First-principles data

## TbCd2 (space group P6/mmm), neutral terbium vacancy defect (Vac_{Tb}), Tb-rich
DFT-r2SCAN results
formation energy: 2.15 eV